{"compound": "Ag3NbTe2S2", "space_group": "Cmm2", "method": "r2SCAN+rVV10 and r2SCAN", "mean longitudinal optical phonon energy [meV]": 25}
{"compound": "SrMg2Al2N4", "space_group": "Cm", "method": "DFT-r2SCAN", "mean longitudinal optical phonon energy [meV]": 61}